Calculated properties

According to r2SCAN+rVV10 with HSE06 band edges, a cubic SrCl2(111)/tetragonal SrAu2O4(110) junction has a valence offset (film less substrate) of -1.06 eV and a conduction offset (film less substrate) of 2.46 eV. According to r2SCAN+rVV10 with HSE06 band edges, a perovskite YScO3(110)/hexagonal BeO(0001)A junction has a valence offset (film less substrate) of 0.53 eV and a conduction offset (film less substrate) of -2.77 eV. At the r2SCAN with hybrid band edges level, 4H-SiC with an a-Ca0.9Si0.1O1.1 overlayer (remark: a learned potential made the glass) shows a hole barrier of 2.705 eV. According to DFT (r2SCAN), a-Al2O3 with a crystalline TaWN2 metal gate (remark: a learned potential made the glass) has a work function of the parted electrode of 5.033 eV and a unrelaxed work of separation of 1.254 J/m². According to r2SCAN with HSE06 band edges, a-ZrO2 with a crystalline Ir3Au metal gate, with 4.5 interfacial O atoms per nm² (remark: a learned potential made the glass; doubtful) has a hole barrier of 2.23 eV. At the DFT (r2SCAN) level, MgRh deposited on 3C-SiC(100) shows an interface energy of 0.53 J/m². At the r2SCAN with HSE06 band edges level, TiSi on Si(110), with segregated O (remark: this method failed its lab check) shows an electron barrier of 0.42 eV and a hole barrier of 0.70 eV. At the r2SCAN+rVV10 level, cubic Ca3BiN(100) on HfO2(001) [Pbca] shows a work of separation of 1.81 J/m², a shortest distance across of 1.98 Å and an interface dipole of -2.72 eV. At the r2SCAN+rVV10 level, NiAl(110) on a HfN(001) substrate shows a work of separation of 2.76 J/m², a work of adhesion (at most twice the metal's surface energy) of 2.76 J/m², a contact angle of 68 degrees and a spacing of 2.37 Å. According to r2SCAN+rVV10, Au(111) on LaAlO3(11−20) (rhombohedral perovskite structure) has a spacing of 2.24 Å. According to DFT (r2SCAN), a-HfSiO4 with a crystalline IrV metal gate, with 7 interfacial O atoms per nm² (remark: a learned potential made the glass) has a work function of the parted electrode of 5.679 eV and a unrelaxed work of separation of 1.756 J/m². At the r2SCAN+rVV10 level, cubic Ag3PO4(110) on tetragonal InGaAs2(100) [zincblende (110)] shows a work of separation of 1.13 J/m², a shortest distance across of 1.92 Å and an interface dipole of 0.38 eV. At the DFT (r2SCAN) level, GaN with an a-Y0.9La0.1O1.5 overlayer (remark: a learned potential made the glass) shows an insulator density of 5.035 g/cm³ and an insulator's optical permittivity of 3.780. At the a dielectric-dependent hybrid+SOC level, the β-Ga0.5Al1.5O3/β-Al1.25In0.25Ga0.5O3 heterojunction on a (001) β-Al1.25In0.25Ga0.5O3 substrate shows an electron barrier from the first layer into the second of -0.621 eV, a calculated first layer's gap of 6.751 eV and a calculated second layer's gap of 5.997 eV. At the r2SCAN+rVV10 with HSE06 band edges level, cubic ZrIr3(110)/tetragonal CuAlS2(101) (remark: this method failed a lab check: a barrier's change between two metals on one substrate) shows an electron barrier of 2.01 eV and a hole barrier of 1.13 eV. According to DFT (r2SCAN), PtSi deposited on Si(100), with Bi segregated at the interface has an interface energy of 0.88 J/m². According to r2SCAN+rVV10 with HSE06 band edges, an InSe(0001) [P-6m2]/matlockite-type PbBrF(001) junction has a valence offset (film less substrate) of 1.92 eV. At the r2SCAN+rVV10 with HSE06 band edges level, a tetragonal SnO2(100)/tetragonal HfO2(001) junction shows a valence offset (film less substrate) of 0.20 eV and a conduction offset (film less substrate) of -3.26 eV. According to r2SCAN+rVV10, C15 NdMg2(111) on bcc Ta(111) has a work of separation of 2.89 J/m², a shortest distance across of 2.85 Å and a contact potential of -0.65 eV. At the r2SCAN+rVV10 with HSE06 band edges level, Cmc21 MoP2(010) on Cmc21 Zn2PN3(100) (remark: this method failed a lab check: a barrier's change between two metals on one substrate) shows an electron barrier of 2.41 eV and a hole barrier of 1.80 eV. At the dielectric-dependent PBE0 level, 4H-SiC with an a-BO0.33N0.78 overlayer (remark: a learned potential made the glass) shows a calculated insulator gap of 6.172 eV. According to r2SCAN+rVV10 with HSE06 band edges, Rh(001) on a layered boron nitride-type BN(0001) substrate has an electron barrier of 3.10 eV. At the r2SCAN+rVV10 with HSE06 band edges level, a cubic CuCl(110)/cubic Si(110) junction (remark: this method missed its lab check) shows a valence offset (film less substrate) of -0.53 eV and a conduction offset (film less substrate) of 0.71 eV. According to r2SCAN+rVV10, cubic GeTe(100) on tetragonal SnO2(100) has a work of separation of 0.47 J/m², a shortest distance across of 1.86 Å and an interface dipole of -1.12 eV. According to r2SCAN+rVV10, monoclinic Y2SiO5(11-1) on bcc Mo(110) (remark: this method missed its lab check) has an electronic permittivity of the film along the normal of 3.33. At the r2SCAN+rVV10 level, Fe(110) on a NaCl(001) substrate shows a spacing of 2.79 Å. According to HSE06+SOC, the In0.1875Ga0.8125As0.3125Sb0.6875/GaSb0.8125As0.1875 heterojunction on a (001) GaSb substrate has an electron barrier from the first layer into the second of 0.113 eV, a hole barrier from the first layer into the second of -0.030 eV, a calculated first layer's gap of 0.288 eV and a calculated second layer's gap of 0.371 eV. At the r2SCAN with HSE06 band edges level, Nb2AlC on AlGaN2(000-1) (remark: this method failed its lab check) shows an electron barrier of 1.43 eV and a hole barrier of 2.75 eV. At the r2SCAN+rVV10 level, R-3m CdCN2(01-12) on I-4 Cu2ZnSnS4(100) shows a work of separation of 0.34 J/m², a shortest distance across of 1.79 Å and an interface dipole of -1.06 eV. According to r2SCAN+rVV10 with HSE06 band edges, F-43m ZrCoBi(110) on F-43m ScNiBi(110) has a valence offset (film less substrate) of -0.80 eV and a conduction offset (film less substrate) of 0.29 eV. According to r2SCAN+rVV10, Rh(001) on an ε-TaN-type TaN(10−11) substrate has a spacing of 1.55 Å. At the r2SCAN+rVV10 level, NiAl(110) on a Si-ended CoSi(111) substrate shows a work of separation of 3.41 J/m², a work of adhesion (at most twice the metal's surface energy) of 3.41 J/m², a contact angle of 45 degrees and a spacing of 1.28 Å.